r2SCAN+U gives NiTeO₃ (Pnma, orthorhombic) (remark: without LO-TO splitting) a highest phonon wavenumber at q = 0 (without LO–TO splitting) of 696 cm^-1. r2SCAN+rVV10 gives GeSb (C2/m, monoclinic) (remark: without LO-TO splitting) a highest phonon wavenumber at q = 0 (without LO–TO splitting) of 278 cm^-1.